AgAu3In (space group C2/c) | DFT (PBEsol) | avg. NN distance at the In site (12 neighbors): 2.925 Å
InLaAu2Zn2 (space group C2/m) | DFT (r2SCAN) | avg. NN distance at the In site (12 neighbors): 3.019 Å
Mg2InAl2 (space group P2/m) | DFT (PBEsol) | avg. NN distance at the In site (12 neighbors): 3.131 Å
InNi3Sn3 (space group Cm) | DFT (r2SCAN) | avg. NN distance at the In site (12 neighbors): 3.025 Å
AgCu4NiIn2 (space group Pm) | DFT (r2SCAN) | avg. NN distance at the In site (12 neighbors): 2.756 Å